First-principles data

[rev-vdW-DF2//r2SCAN+rVV10] hydroxylated α-cristobalite SiO₂(101) with 4.9 single silanols per nm², reaction O-Mg(C5H5)* + O3 → O-Mg(C5H5O3)* (oxidant's insertion; following O-H* + MgCp2 → O-Mg(C5H5)* + CpH; the grafted Mg is bonded to one O and one OH of the surface), 1.63 nm² slab cell (remark: not checked against measurements; other bonds change too): reaction energy from separated reactants to product = -2.93 eV
[r2SCAN+rVV10] GeS₂ in non-crystalline form, reaction Ge-S + H2S → Ge-SH + H-S of one molecule with one Ge-S bond, at a typical Ge–S–Ge linkage of 82°, breaking bond 2.26 Å, target Ge bonded to 4 S, leaving S to 2 Ge (remark: this method missed its lab check on reaction energies; a learned potential made the glass): energy of reaction from the separated gas molecule and glass, negative when energetically favored = 0.18 eV
[optB88-vdW//rev-vdW-DF2] (C5H5)Hf(N(CH₃)₂)(a) → Hf(N(CH₃)₂)(a) + C5H5(a) over Hf/N-terminated HfN(100) (remark: this method puts whole depositions too far uphill): ΔE of reaction with adsorbates at infinite separation = 1.26 eV
[r2SCAN+rVV10//rev-vdW-DF2] reaction AlH(N(CH3)2)* → AlH* + N(CH3)2* on Al/Cu-terminated θ-CuAl2(101) (remark: this method puts whole depositions too far uphill): ΔE of reaction with adsorbates at infinite separation = 0.12 eV
[r2SCAN+rVV10//rev-vdW-DF2] HCOOH* → CHOH* + O* on acac-precovered Rh(211) (1.7 acac/nm²), 1.78 nm² cell, acac: acetylacetonate (remark: not checked against measurements; the slab's lower magnetic state isn't used): ΔE of reaction with adsorbates at infinite separation = -0.25 eV
[rev-vdW-DF2 on r2SCAN+rVV10 geometries] InGaZnO₄ in non-crystalline form, reaction Ga-O + HCl → Ga-Cl + H-O of one molecule with one Ga-O bond, search over bonds of this kind, lowest result (remark: the same calculation in r2SCAN+rVV10 missed its lab check on reaction energies; a learned potential made the glass; the search is unsure in glasses with a metal; includes a lasting rearrangement of the glass): energy of reaction from the separated gas molecule and glass, negative when energetically favored = -1.19 eV
[r2SCAN+rVV10] clean InAs(111)B-2×2, reaction Ga(C2H5)3(g) → Ga(C2H5)2* + C2H5* (dissociative adsorption) at two atoms of one trimer (bare As and bare As), 1.92 nm² cell (remark: not checked against measurements; other bonds change too): reaction energy from separated reactants to product = -0.24 eV
[rev-vdW-DF2] SiH₂I₂* → SiH₂I* + I* on Si-terminated C54-TiSi₂(111) with preadsorbed CH₃CH(CH₃)O at 4.4 nm⁻², simulation cell of 1.36 nm² in the surface plane (remark: not checked against measurements; the surface itself rearranges; the layer rearranges into a lower form than its reference; an adsorbed state may be short-lived; the layer rearranges into a higher form than its reference, and a lower one may exist; the layer has a lower arrangement that the search missed; the search may have missed a lower arrangement of the layer): ΔE of reaction with adsorbates at infinite separation = 0.14 eV
[r2SCAN+rVV10//rev-vdW-DF2] formation of BH₂* and hfac* from BH₂OC(CF₃)(CHC(CF₃)(O))* on the (111) facet of Ir, hfac: hexafluoroacetylacetonate (remark: not checked against measurements; a bond is so stretched that an adsorbate may be little more than its pieces; a lower, chelated state may have been missed): ΔE of reaction with adsorbates at infinite separation = 0.21 eV
[RPBE//r2SCAN+rVV10] otherwise hydrogen-terminated Si(001) 2x1 surface, reaction InCl3(g) → InCl2* + Cl* (dissociative adsorption) at neighbouring atoms of two dimers in one row (bare Si and bare Si), 2.36 nm² slab cell (remark: not checked against measurements): reaction energy from separated reactants to product = -2.47 eV
[rev-vdW-DF2//r2SCAN+rVV10] NH₂/NH-terminated β-Si₃N₄(0001) (6.0 NH₂/nm², 6.0 NH/nm²), etch step (*N)2SnF2 + HF(g) + H2O(g) → (*N)SnF3···*NH + H2O(g) (HF adding across the Sn-N back bond, with H2O as the proton's relay; once the site has reacted with 1 HF; Sn in place of the reacting Si atom; the site also has a dative bond to *NH2), periodic slab with a lateral area of 1.50 nm² (remark: not checked against measurements): energy of reaction for infinitely separated reactants and products = -0.73 eV, energy change on forming the adsorbed products from the separated reactants = -1.33 eV, desorption energy of the gas-phase product = 0.60 eV
[rev-vdW-DF2] splitting of chemisorbed NiI₂ into adsorbed NiI and an iodine adatom on Al-terminated Ni₂Al₃(101̄1) (remark: this method puts whole depositions too far uphill): ΔE of reaction with adsorbates at infinite separation = -0.06 eV